First-principles data

We ran the study of a defect (r2SCAN+rVV10, against HSE06's band edges, with one trapped carrier's self-interaction removed) on the N interstitial ($\mathrm{N_{i}}$) in ordered In$_{0.875}$Al$_{0.125}$As (F$\bar{4}$3m, no. 216) and found that its mid-gap defect formation energy in the most favourable chemical-potential limit is 4.19 eV and its formation energy of the interstitial with the Fermi level at midgap, referenced to the pure element is 2.05 eV.